Calculated properties

Calculations on an O atom (neighbours Ga at 1.84 Å (which has 3 O), Zn at 1.94 Å (4 O), Zn at 1.95 Å (4 O), Zn at 2.36 Å (5 O); 3.33 Å from the defect) at an O vacancy (charge 0; the missing O was bonded to 2 Ga and 3 Zn; nearest metals Zn at 1.7 Å, Ga at 1.7 Å, Ga at 2.3 Å, Zn at 2.4 Å and Zn at 2.5 Å) in low-density non-crystalline InGaZnO₄ (mass density 5.53 g/cm³) (broadened by 1 eV, energy scale aligned to the experimental peak of ZnO) with r²SCAN with half a core hole (remark: such values missed their lab check; a learned potential made the glass) yield an onset of the O K-edge absorption (where the cross-section reaches 0.25 Mb) of 531.60 eV, a centroid of the O K-edge absorption (over 528 to 548 eV) of 539.14 eV, a peak energy of the O K-edge absorption (1st of 3 peaks) of 535.4 eV, a peak energy of the O K-edge absorption (2nd of 3 peaks) of 538.6 eV and a peak energy of the O K-edge absorption (3rd of 3 peaks) of 547.2 eV.